First-principles data

Within DFT-PBEsol, Pt2ReGa in Fm-3m (on the lattice of Pt2MnGa) is found to have an average nearest-neighbour interatomic distance of 2.656 Å and a mean distance between the rhenium site and the 8 closest atoms of 2.656 Å. A sheet of BiSbSeTe2 (+2% biaxial strain in its plane) was studied in DFT-PBE, where its average nearest-neighbour interatomic distance equals 2.990 Å, its vertical distance between the top and bottom atoms equals 7.077 Å, its shortest bond length from Sb to its first coordination sphere equals 2.939 Å and its largest Sb–ligand distance in the first coordination shell equals 3.212 Å. Cu2SeI2 in Pmmm (on the lattice of Cu2SeBr2) was studied in rev-vdW-DF2, where its average nearest-neighbour interatomic distance equals 2.389 Å and its mean distance between the iodine site and the 2 closest atoms equals 2.486 Å. Within DFT-PBEsol, Heusler MnFe2Si (+2% [111] uniaxial strain, lateral dimensions fixed) is found to have an average nearest-neighbour interatomic distance of 2.395 Å, a shortest bond length from Si to its first coordination sphere of 2.394 Å and a largest Si–ligand distance in the first coordination shell of 2.444 Å. Within DFT-r2SCAN, HfTiCSi in R3m (+4.5% biaxial strain in the (0001) plane, other dimensions held) is found to have an average nearest-neighbour interatomic distance of 2.382 Å, a shortest bond length from Ti to its first coordination sphere of 2.236 Å and a largest Ti–ligand distance in the first coordination shell of 2.236 Å. AsInS2Te in Imm2 (in the unit cell of ScInS2Te) was studied in DFT-PBE, where its average nearest-neighbour interatomic distance equals 2.544 Å and its mean distance between the arsenic site and the 4 closest atoms equals 2.580 Å. Within DFT-r2SCAN, W2MoO9 in P-3m1 (+3% uniaxial strain along [0001], other dimensions held) is found to have an average nearest-neighbour interatomic distance of 1.919 Å, a shortest bond length from Mo to its first coordination sphere of 1.917 Å and a largest Mo–ligand distance in the first coordination shell of 1.917 Å. MnTe in P63/mmc (+2.25% shear, axes [0001] and [1-100]) was studied in DFT-PBEsol, where its average nearest-neighbour interatomic distance equals 2.756 Å and its shortest bond length from Mn to its first coordination sphere equals 2.753 Å. Within DFT-PBEsol, ZnSnN2 in R3m (in the unit cell of ZnGeN2) is found to have an average nearest-neighbour interatomic distance of 1.931 Å and a mean distance between the tin site and the 4 closest atoms of 2.001 Å. Within DFT-PBE, Li2TaNbO6 in R3 (+2% equibiaxial strain in (0001), other strain components zero) is found to have an average nearest-neighbour interatomic distance of 1.960 Å, a shortest bond length from Ta to its first coordination sphere of 1.915 Å and a largest Ta–ligand distance in the first coordination shell of 2.132 Å. double perovskite Cs2NaYCl6 (in the unit cell of Cs2NaLaCl6) was studied in DFT-PBEsol, where its average nearest-neighbour interatomic distance equals 2.892 Å and its mean distance between the yttrium site and the 6 closest atoms equals 2.625 Å. Within DFT-r2SCAN, InGaNSb in P3m1 (in the unit cell of InAlNSb) is found to have an average nearest-neighbour interatomic distance of 2.190 Å and an average Ga-site bond length (first coordination sphere) of 1.939 Å. Within DFT (LDA), MoO3 in Pna21 (+1.5% shear strain between [001] and [010]) is found to have an average nearest-neighbour interatomic distance of 1.770 Å, a shortest bond length from Mo to its first coordination sphere of 1.743 Å and a largest Mo–ligand distance in the first coordination shell of 2.141 Å. Within DFT-PBE, CuO2 in Fd-3m (+2% equibiaxial strain in (001), other strain components zero) is found to have an average nearest-neighbour interatomic distance of 1.935 Å, a shortest bond length from Cu to its first coordination sphere of 1.935 Å and a largest Cu–ligand distance in the first coordination shell of 1.969 Å. Within DFT (LDA), GeSc2TeS3 in Imm2 (+3.6% equibiaxial strain in (001), other strain components zero) is found to have an average nearest-neighbour interatomic distance of 2.476 Å, a shortest bond length from Te to its first coordination sphere of 2.800 Å and a largest Te–ligand distance in the first coordination shell of 2.876 Å. Sc2InN3 in I4/mmm (-1.5% equibiaxial strain in (001), other strain components zero) was studied in DFT-PBE, where its average nearest-neighbour interatomic distance equals 2.226 Å, its shortest bond length from In to its first coordination sphere equals 2.254 Å and its largest In–ligand distance in the first coordination shell equals 2.377 Å. LiFe2ZnAs2 in Pmma (+2% equibiaxial strain in (001), other strain components zero) was studied in DFT-PBEsol, where its average nearest-neighbour interatomic distance equals 2.422 Å, its shortest bond length from As to its first coordination sphere equals 2.343 Å and its largest As–ligand distance in the first coordination shell equals 2.838 Å. Within DFT-PBE, LaNbO4 in P-4m2 (in the unit cell of LuNbO4) is found to have an average nearest-neighbour interatomic distance of 2.140 Å and a mean distance between the lanthanum site and the 4 closest atoms of 2.268 Å. A sheet of WSe2 (+6% uniaxial strain in its plane, at right angles to a shortest lattice vector, other dimensions held) was studied in DFT-PBEsol, where its average nearest-neighbour interatomic distance equals 2.540 Å, its vertical distance between the top and bottom atoms equals 3.703 Å, its shortest bond length from W to its first coordination sphere equals 2.504 Å and its largest W–ligand distance in the first coordination shell equals 2.859 Å. 2H delafossite CuGaO2 (+2% equibiaxial strain in (0001), other strain components zero) was studied in DFT-PBE, where its average nearest-neighbour interatomic distance equals 1.923 Å, its shortest bond length from Ga to its first coordination sphere equals 2.046 Å and its largest Ga–ligand distance in the first coordination shell equals 2.046 Å. Within DFT-PBEsol, In4Sb3P in P-43m (in the unit cell of Ga4Sb3P) is found to have an average nearest-neighbour interatomic distance of 2.502 Å and a mean distance between the indium site and the 4 closest atoms of 2.577 Å. Within DFT-PBEsol, BaB2ZrO6 in R-3 (+2% biaxial strain in the (0001) plane, other dimensions held) is found to have an average nearest-neighbour interatomic distance of 1.604 Å, a shortest bond length from O to its first coordination sphere of 1.384 Å and a largest O–ligand distance in the first coordination shell of 1.384 Å. Within DFT-PBEsol, a sheet of Sc2Te3 is found to have an average nearest-neighbour interatomic distance of 2.849 Å, a vertical distance between the top and bottom atoms of 6.828 Å, a lattice parameter a of 4.074 Å and a mean distance between the scandium site and the 6 closest atoms of 2.909 Å. Within DFT-PBEsol, a sheet of VZrS4 is found to have an average nearest-neighbour interatomic distance of 2.404 Å, a vertical distance between the top and bottom atoms of 2.981 Å, a lattice parameter a of 3.406 Å, a unit-cell parameter b of 5.915 Å and a mean distance between the vanadium site and the 6 closest atoms of 2.381 Å. SiGe7 in P-43m (-1.5% equibiaxial strain in (001), other strain components zero) was studied in DFT-PBE, where its average nearest-neighbour interatomic distance equals 2.435 Å, its shortest bond length from Ge to its first coordination sphere equals 2.419 Å and its largest Ge–ligand distance in the first coordination shell equals 2.462 Å. Within DFT-PBEsol, HfRuMoN3 in I4mm (in the unit cell of HfTiMoN3) is found to have an average nearest-neighbour interatomic distance of 2.043 Å and a mean distance between the ruthenium site and the 6 closest atoms of 2.192 Å. GaAlN2 in P3m1 (+2% [0001] uniaxial strain, lateral dimensions fixed) was studied in DFT-PBEsol, where its average nearest-neighbour interatomic distance equals 1.926 Å, its shortest bond length from Al to its first coordination sphere equals 1.915 Å and its largest Al–ligand distance in the first coordination shell equals 1.921 Å. LaYAl2O6 in R32 (+2.4% equibiaxial strain in (0001), other strain components zero) was studied in DFT-PBE, where its average nearest-neighbour interatomic distance equals 2.037 Å, its shortest bond length from Y to its first coordination sphere equals 2.319 Å and its largest Y–ligand distance in the first coordination shell equals 2.319 Å. CuSn3O4 in Pmm2 (on the lattice of CdSn3O4) was studied in r²SCAN+D3(BJ), where its average nearest-neighbour interatomic distance equals 2.065 Å and its mean distance between the copper site and the 4 closest atoms equals 1.925 Å. Within DFT-PBEsol, TaWO5 in Amm2 (+4.5% equibiaxial strain in (100), other strain components zero) is found to have an average nearest-neighbour interatomic distance of 1.938 Å, a shortest bond length from O to its first coordination sphere of 1.846 Å and a largest O–ligand distance in the first coordination shell of 2.130 Å. Within DFT-PBEsol, a sheet of HfVSe4 is found to have an average nearest-neighbour interatomic distance of 2.540 Å, a vertical distance between the top and bottom atoms of 3.227 Å, a lattice parameter a of 3.513 Å, a unit-cell parameter b of 6.104 Å and a mean distance between the selenium site and the 3 closest atoms of 2.574 Å. Within DFT-PBEsol, SnPbSi in Cm (on the lattice of SnGeSi) is found to have an average nearest-neighbour interatomic distance of 2.388 Å and a mean distance between the lead site and the 4 closest atoms of 2.645 Å.